formula  space group  system  method  remark  magnetic moment [μB/atom]
CoPdZn2  No. 123  (110) surface plane, 8.2 Å film  GAM  -  0.36
MnFe2B  I-4  (100) surface, 8.3 Å film  DFT (r2SCAN)  -  2.01
Al2MnWO8  Cmmm  -  r2SCAN+rVV10  -  0.25
Fe5Pt4Pd  No. 123  (101) surface plane, 10.6 Å film  DFT (r2SCAN)  -  1.82
Cs2IrCl4Br2  I4/mmm  (100) surface, 3.7 Å film  hybrid DFT (HSE06)  -  0.11
Ho2SbO2  No. 139  -  PBEsol+U  -  1.60
Mn2Co2SiGe  No. 187  -  DFT (LDA)  -  0.82
MnPdNi6  No. 187  -  OFR2  -  0.97
MnSbTe  No. 14  -  PBEsol+SOC  -  0.48
Co3Ni3Cu  No. 176  (10-10) surface plane, 11.3 Å film  DFT (PBEsol)  -  1.01
NiGeO3  No. 148  (0001) surface plane, 9.1 Å film  hybrid DFT (HSE06)  -  0.40
MnFe2Ni2  No. 123  -  DFT (r2SCAN)  -  2.16
SrNi2F6  No. 12  -  DFT (PBEsol)  -  0.44
Mn2Ga2Si  -  (0001) film, about 10 Å thick (on the ordered crystal's own axes), with Pb for the outermost Ga  SOGGA  -  0.61
Y3Co2Ni  No. 123  (110) surface plane, 9.4 Å film  r2SCAN+rVV10  -  0.21
KCrOsO6  P312  (11-20) surface, 7.6 Å film  DFT (PBEsol)  not the ground state  0.11
FeRhAl2  No. 123  (110) surface plane, 8.2 Å film  DFT (PBEsol)  -  0.37
CoPdNi2  No. 187  -  hybrid DFT (HSE06)  -  0.96
CoNiPtCu4  No. 15  -  DFT (r2SCAN)  -  0.36
CuSO4  P-42c  (101) surface, 7.9 Å film  DFT (r2SCAN)  -  0.17
Co3PtAl4  No. 146  -  DFT (r2SCAN)  -  0.31
Mn3CuIn4  No. 139  -  PBEsol+SOC  not the ground state  1.11
RuCo3Cu  No. 160  (11-20) surface plane, 7.6 Å film  DFT (r2SCAN)  -  1.17
FePt4Pd  -  (101)-oriented film, about 11 Å thick  DFT (r2SCAN)  -  0.76